When the (101) surface of MnB in Cmcm is calculated with r2SCAN, the specific surface energy is 2.52 J/m^2. When orthorhombic ReCoOs2 in Cmcm is calculated with r2SCAN, the formation energy is 0.00 eV atom⁻¹. We ran r2SCAN on orthorhombic Mg18Ti6O23 in Pmmm and found that its ε_∞ (r2SCAN) is 5.30. We ran r2SCAN on the (001) facet of orthorhombic KMgBi in Pnma and found that its specific surface energy is 0.37 J/m^2. We ran r2SCAN on a neutral titanium vacancy in triclinic TiSn3Ge4O12 in P-1 and found that its vacancy-induced Δμ_tot is 0.00 μ_B. When monoclinic KCuS4 in C2/c is calculated with HSE06, the formation energy is -0.42 eV atom⁻¹. When trigonal ZrAl4C4 in P-3m1 is calculated with r2SCAN, the mass per unit volume is 3.87 g cm⁻³, the energy relative to the most stable decomposition products is 18 meV atom⁻¹, the cohesive energy per atom is 6.01 eV atom⁻¹ and the total DOS at the Fermi energy is 0.14 per eV per atom. We ran HSE06 on monoclinic CsGaSe2 in C2/c and found that its calculated smallest direct gap is 3.54 eV. We ran r2SCAN on the (101) facet of orthorhombic YCoSi2 in Cmcm (spin polarisation off) and found that its workfunction is 4.30 eV. We ran r2SCAN+rVV10 on K2AgSbTe3 in P213 and found that its ⟨γ⟩_Wulff is 0.32 J/m^2, its ECS flatness is 1, its elongation of the Wulff shape is 1, its sphericity (Wulff construction) is 0.95 and its formation energy E_f of 5 nm NPs is -0.528 eV atom⁻¹. We ran HSE06, as a correction to r2SCAN+rVV10 on the (102) facet of tetragonal Rb3CuO2 in P41212 (remark: about 0.5 eV less on a face of like energy) and found that its HSE06 ionization potential is 2.08 eV and its EA (HSE06, most stable surface) is -1.00 eV. When trigonal Li2HoYTe4 in P3m1 is calculated with r2SCAN+rVV10, the formation energy is -1.50 eV atom⁻¹.